Computed values

At the mBEEF level, orthorhombic ScRhZn2Cd2 [#44] shows an average volume per atom of 17.0 Å3/atom.
According to PBEsol, orthorhombic Ca3Cd2 [#71] has an average volume per atom of 30.4 Å3/atom.
At the SOGGA level, orthorhombic ScTiFe2Re2 [#44] shows an average volume per atom of 14.5 Å3/atom.
At the HSE06 level, InNbO3 [R3m] shows an average volume per atom of 13.7 Å3/atom.